## amorphous InGaZnO4 of low density (4.75 g/cm³), O atom (bonded to 2 In, 1 Ga and 1 Zn; 2.34 Å from the defect) at an O vacancy (charge +2; the missing O was bonded to 3 In; nearest metals In at 2.3 Å, In at 2.5 Å, In at 2.7 Å, Ga at 3.2 Å and Ga at 3.6 Å)
HSE06 on r2SCAN geometries results
remark: such values missed their lab check; a learned potential made the glass
¹⁷O C_Q: 2.01 MHz